{"compound": "Lu2Zn2O5", "space_group": "R-3m", "method": "DFT (r2SCAN)", "calculated E_g [eV]": 1.8}
{"compound": "thorium hafnium oxide (Th2HfO6)", "space_group": "No. 164", "method": "hybrid DFT (HSE06)", "calculated E_g [eV]": 5.4}
{"compound": "ruthenium iridium oxide (Ru2IrO7)", "space_group": "No. 52", "method": "r2SCAN+rVV10", "calculated E_g [eV]": 0.0}
{"compound": "Ca2LaSnN", "space_group": "P4/mmm", "method": "DFT (r2SCAN)", "calculated E_g [eV]": 0.0}
{"compound": "CrPoBr", "space_group": "P21/m", "method": "r2SCAN+rVV10", "calculated E_g [eV]": 0.8}
{"compound": "Ca5CAs2", "space_group": "No. 19", "method": "DFT (r2SCAN)", "calculated E_g [eV]": 0.3}
{"compound": "As2TeSeS", "space_group": "No. 14", "method": "r2SCAN+rVV10", "calculated E_g [eV]": 1.2}
{"compound": "strontium lead selenide (SrPb3Se4)", "space_group": "No. 221", "method": "G0W0 with spin-orbit coupling", "calculated E_g [eV]": 0.5}